First-principles data

LDA predicts that 6H-silicon carbide (+2% biaxial strain parallel to (10$\bar{1}$0)) has a calculated lowest direct band-gap energy E$_{dir}$ of 3.017 eV. Experiment gives unstrained SiC (3C, F-43m) a smallest direct gap of 6.0 eV (298 K).
HSE06@PBE predicts that cubic pyrochlore calcium pyrotantalate has a calculated lowest direct band-gap energy E$_{dir}$ of 4.236 eV.